Mn_6 adsorbed on NH-for-N substituted TiN(111) (the next N layer fully replaced by NH) by r2SCAN+rVV10 (remark: an idealized termination; this method missed its lab check; reactions weren't searched for, so a lower one may exist) → relative energy of the surface-bond-cleaving geometry versus the lowest-lying intact geometry -2.17 eV
5-atom W cluster on bare β-Si3N4(0001) by r2SCAN+rVV10 (remark: the surface is metastable, as it has a lower form; this method missed its lab check; reactions weren't searched for, so a lower one may exist) → relative energy of the surface-bond-cleaving geometry versus the lowest-lying intact geometry 0.00 eV
Ti_5 on low-temperature (α) cristobalite SiO2(101), 4.9 F·nm⁻² by r2SCAN+rVV10 (remark: this method missed its lab check; reactions weren't searched for, so a lower one may exist) → relative energy of the surface-bond-cleaving geometry versus the lowest-lying intact geometry -3.37 eV